Computed values

[r²SCAN] SrMg₂Zn₂Ga₂ (space group R3̄m): K0 = 52 GPa
[r²SCAN] AgNbTeO6 (space group P-31c): K0 = 80 GPa